First-principles data

Crystal & Symmetry & Case & Theory & Result & experiment \\
\hline
MgZn2N2 & P-3m1 & +1% biaxial strain in the (0001) plane & PBEsol on HSE06 bands with spin–orbit coupling & directionally averaged electron mobility at 300 K 789.8 cm²/(V s); directionally averaged electron mobility in the plane of the applied strain at T = 300 K 769.1 cm²/(V s); out-of-plane component of the electron mobility μ$_n$ under in-plane strain (300 K) 831.2 cm²/(V s) & - \\
MgO & P4$_2$/mnm, tetragonal & - & PBEsol on HSE06 bands with spin–orbit coupling & directionally averaged electron mobility at 300 K 291.2 cm²/(V s); basal-plane electron mobility at 300 K 283.1 cm²/(V s); electron mobility (∥ c, 300 K) 307.4 cm²/(V s) & MgO (Fm-3m): electron mobility = 10 cm²/(V s); MgO (rocksalt, Fm-3m): electron mobility = 10 cm²/(V s) (300 K, Hall mobility) \\
Sc2InAlN4 & P2/m & - & PBEsol on HSE06 bands with spin–orbit coupling & directionally averaged electron mobility at 300 K 154.6 cm²/(V s); longitudinal electron mobility (parallel to stress, 300 K) 105.4 cm²/(V s); μ$_n$ (⊥ stress, avg., 300 K) 179.2 cm²/(V s) & - \\
AlTe & R$\bar{3}$m, rhombohedral & (0001)-plane biaxial strain: +1.5% & PBEsol on HSE06 bands with spin–orbit coupling & directionally averaged electron mobility at 300 K 87.10 cm²/(V s); directionally averaged electron mobility in the plane of the applied strain at T = 300 K 86.56 cm²/(V s); out-of-plane component of the electron mobility μ$_n$ under in-plane strain (300 K) 88.19 cm²/(V s); direction-averaged hole drift mobility at 300 K 222.9 cm²/(V s); hole mobility at 300 K averaged over directions in the strained plane 111.6 cm²/(V s); μ$_h$,⊥ (⊥ to strained plane, T = 300 K) 445.5 cm²/(V s) & - \\
zincite (ZnO) & - & sheared by +6.75% between the [0001] and [1$\bar{1}$00] axes & PBEsol on HSE06 bands with spin–orbit coupling & directionally averaged electron mobility at 300 K 338.0 cm²/(V s) & unstrained ZnO (adamantine, P63mc): electron mobility = 200 cm²/(V s) (300 K, Hall mobility) \\
NaLi$_2$Sb & Fm$\bar{3}$m, cubic & - & PBEsol on HSE06 bands with spin–orbit coupling & directionally averaged electron mobility at 300 K 184.7 cm²/(V s); direction-averaged hole drift mobility at 300 K 117.7 cm²/(V s) & - \\
B$_3$P$_2$Sb & P3m1, trigonal & (0001)-plane biaxial strain: -0.75% & PBEsol on HSE06 bands with spin–orbit coupling & directionally averaged electron mobility at 300 K 732.7 cm²/(V s); directionally averaged electron mobility in the plane of the applied strain at T = 300 K 711.2 cm²/(V s); out-of-plane component of the electron mobility μ$_n$ under in-plane strain (300 K) 775.7 cm²/(V s); direction-averaged hole drift mobility at 300 K 1770 cm²/(V s); hole mobility at 300 K averaged over directions in the strained plane 2371 cm²/(V s); μ$_h$,⊥ (⊥ to strained plane, T = 300 K) 568.5 cm²/(V s) & - \\
Al2GaInN4 & R-3m, No. 166 & +1% biaxial strain in the (0001) plane & PBEsol on HSE06 bands with spin–orbit coupling & directionally averaged electron mobility at 300 K 452.1 cm²/(V s); directionally averaged electron mobility in the plane of the applied strain at T = 300 K 430.2 cm²/(V s); out-of-plane component of the electron mobility μ$_n$ under in-plane strain (300 K) 495.7 cm²/(V s); direction-averaged hole drift mobility at 300 K 50.38 cm²/(V s); hole mobility at 300 K averaged over directions in the strained plane 34.20 cm²/(V s); μ$_h$,⊥ (⊥ to strained plane, T = 300 K) 82.72 cm²/(V s) & - \\